1. CuAl in C2/m, randomly placed Cu vacancies, 12.0 per 100 lattice sites, or 24% of the Cu sites: DFT-PBEsol shortest Cu–Cu distance 2.42 Å, minimum Cu–Al nearest-neighbor distance 2.32 Å, shortest Al–Al distance 2.61 Å